First-principles data

According to harmonic transition-state theory on r2SCAN+rVV10//rev-vdW-DF2, breakdown of Zn(C2H5)2F already adsorbed on rhodium (111) into Zn(C2H5)F* and C2H5* (remark: the same calculation in rev-vdW-DF2 missed its lab check on barriers; no saddle, as the path falls straight to the products; the slab's lower magnetic state isn't used; a reactant or product has no intact minimum; further bonds break past the saddle) has a log10 of the backward rate constant in s⁻¹ (300 °C, per site at unit coverages) of 8.9.
At the ωB97M-V//ωB97X-D3(BJ) level, the gas-phase reaction ReH2⁻ → ReH + H⁻ (remark: not checked against measurements) shows a dissociation energy at 0 K of 3.27 eV.
According to HSE06 on r2SCAN+rVV10 geometries, a freestanding (100)-oriented ZrO2 thin film 6 cation layers thick, cut from the ferroelectric orthorhombic Pca2_1 phase (polar axis c, at -3% biaxial strain, bare) (remark: not checked against measurements) has a surface energy (mean of both faces, relative to the equally strained crystal) of 1.42 J/m2, an energy relative to the bulk monoclinic (P21/c) phase without strain of 498.0 meV per cation, an energy of the equally strained crystal that it was cut from relative to the bulk monoclinic (P21/c) phase without strain of 141.4 meV per cation and a magnitude of the difference between its faces' vacuum levels of 0.00 eV.
At the r2SCAN+rVV10 level, the band of the antisymmetric Mo-F stretch of F bonded to Mo (the lower in wavenumber of 2 such; 2 modes per cell) at the reacting site after the step O-MoF5* + H2O → O-MoF4(OH)* + HF (earlier: MoF6 binds at O-H and loses F as HF) on hydroxylated α-Al2O3(0001), with 15.3 bridging OH per nm² (1.4 nm² cell) (remark: such values missed their lab check in r2SCAN+rVV10; the product may have lower forms; less sure, as it couples to atoms that were held) shows a harmonic wavenumber (intensity-weighted mean) of 567 cm-1 and a harmonic wavenumber with D in place of H of 563 cm-1.
At the r2SCAN with semicore states level, a Zn atom (bonded to 4 O at 1.92 to 2.01 Å) in a-InGaZnO (In:Ga:Zn = 3:1:1) (defect-free, quenched sample 3) (remark: such values missed their lab check; a learned potential made the glass; the sign means little, as η is near 1) shows a quadrupole coupling C_Q of ⁶⁷Zn of -15.3 MHz.
According to ωB97M-V/SMD//B3LYP-D4, Si-O scission by HOAc (aqueous, SiO2 modeled as the cluster Si(OSiH3)2(OH)-OSiH3) (3 further explicit waters, etchant at 1 mol/L, associative path) (remark: this method missed its lab check; in ωB97M-V/SMD it lies below a neighboring minimum, so is no barrier from that side) has a Gibbs energy of the first transition state relative to the separated reactants (Si-O forms and 2 H transfers, 25 °C) of 73.1 kJ/mol and a Gibbs energy of the second transition state relative to the separated reactants (H transfer, 25 °C) of 72.4 kJ/mol.
According to ωB97M-V//ωB97X-D3(BJ), the gas-phase dissociation RhCp(CO)⁻ → Rh(CO)⁻ + Cp (remark: not checked against measurements) has a dissociation energy at 0 K of 3.43 eV.
According to transition-state theory on r2SCAN+rVV10, MoO2Cl2 adsorbed on a full inhibitor layer of 1,2-ethanedithiol (bound by ethanedithiol + NH2* → C2H5S2* + NH3; 3.4 per nm²), less one molecule per cell, on amorphous Si3N4, surface groups: 4.3 NH2/nm² + 4.3 NH/nm² (1.16 nm² cell) (remark: not checked against measurements; one patch of a glass that a learned potential made; the reference layer relaxed to a lower form; the slab has a lower form; with estimated vibrations) has a Arrhenius activation energy of molecular desorption (400 °C) of 0.81 eV, a log10 of the prefactor of molecular desorption in s⁻¹ (400 °C) of 18.8, a log10 of the rate constant of molecular desorption in s⁻¹ (250 °C) of 10.9 and a log10 of the rate constant of molecular desorption in s⁻¹ (400 °C) of 12.7.
According to DFT-r2SCAN, a Ga atom (bonded to 4 O; 2.64 Å from the defect) at an O vacancy (charge +2; the missing O was bonded to 1 In and 3 Ga; nearest metals Ga at 2.2 Å, In at 2.3 Å, Ga at 2.5 Å, Ga at 2.6 Å and Ga at 3.0 Å) in amorphous In-Ga-Zn oxide (In:Ga:Zn = 1:3:2) (remark: such values missed their lab check; a learned potential made the glass) has a quadrupole coupling C_Q of ⁷¹Ga of 29.9 MHz and a field-gradient asymmetry η of 0.63.
According to LAK on r2SCAN geometries, an O atom (bonded to 2 In and 1 Ga; 3.44 Å from the defect) at an O vacancy holding one H (charge -1; as H on metal; the missing O was bonded to 3 Ga; nearest metals Ga at 1.9 Å, Ga at 2.4 Å, Ga at 2.5 Å, Ga at 2.7 Å and Zn at 3.4 Å) in amorphous InGaZnO4 quenched at 3 K/ps (remark: such values missed their lab check; a learned potential made the glass; it may ionize in a larger cell; metals trap two of the electrons, and in HSE06 such forms are almost never as stable as charge +1) has a quadrupole coupling C_Q of ¹⁷O of -4.46 MHz.
According to one-shot HSE06 on r2SCAN+rVV10 orbitals and geometries, a freestanding (111)-oriented Hf0.5Zr0.5O2 thin film 2 cation layers thick, cut from the ferroelectric orthorhombic Pca2_1 phase (polar axis c, Hf and Zr in alternate planes, with 1 × (OH⁻ added on the positive face and H⁺ added on the negative face) per 45 Å² cell) (remark: not checked against measurements; sensitive to the arrangement of H) has a change in ionisation energy from the bare film (from the bulk band edge, mean of both faces) of -0.47 eV.
According to DFT-HSE06, substitutional N at the O site in a-InGaZnO with In:Ga:Zn = 2:2:1 (at an O site originally bonded to Ga at 1.83 Å, Ga at 1.99 Å, In at 2.14 Å) (remark: a learned potential made the glass; not checked against measurements, and a related check on crystals missed; a single hole may be bound too weakly; one site in one model) has a transition level below conduction band (+1/0) of 1.28 eV, a transition level below conduction band (0/-1) of 0.59 eV, a transition level above valence band (+1/0) of 1.12 eV and a transition level above valence band (0/-1) of 1.81 eV.
At the DFT-HSE06 level, V_O defect in the interface region of a-SiO2 on a-InGaZnO4, interface model 2 (5.7 Å into the amorphous SiO2 from interface 2, at a site bonded to 2 Si, Fermi level at the VBM of amorphous InGaZnO4, against O2 molecules) (remark: one site in one model; not checked against measurements) shows a formation energy (charge +2) of 0.60 eV and a formation energy (charge 0) of 5.74 eV.
At the harmonic transition-state theory on r2SCAN+rVV10//rev-vdW-DF2 level, loss of one H atom from adsorbed CH3CHCH2 to the surface, forming CH3CHCH* and H*, on Al-terminated RuAl(100) (remark: the same calculation in rev-vdW-DF2 missed its lab check on barriers) shows a log10 of the forward rate constant in s⁻¹ (200 °C) of 3.0, a log10 of the forward rate constant in s⁻¹ (300 °C) of 4.7, a log10 of the forward rate constant in s⁻¹ (400 °C) of 5.9, a log10 of the backward rate constant in s⁻¹ (300 °C, per site at unit coverages) of 7.2 and a log10 of the reaction probability per collision from the gas (300 °C) of -6.4.
According to RPBE on rescaled rev-vdW-DF2 geometries, a ferromagnetic Ni(111) slab with one Cl-for-Ni substitution 4.0 Å below the surface (remark: the same calculation in rev-vdW-DF2 missed its lab check on pure metals) has a substitution energy (Cl taken from gaseous HCl minus ½ H2, Ni returned to ferromagnetic solid Ni) of 3.48 eV.
According to CCSD(T)//ωB97X-D3(BJ), dissociative electron capture by gaseous HN3 to give NNN + H⁻ (parent molecule: hydrazoic acid) (remark: not checked against measurements) has a thermochemical threshold energy at 0 K of 3.08 eV.